DFT results

[r2SCAN+rVV10] film of TlErS₂(0001) on SrTiO₃(100): ideal work of separation (W_sep) = 0.232 J m-2, closest atomic contact across the interface = 3.12 Å, interface dipole barrier = 0.290 eV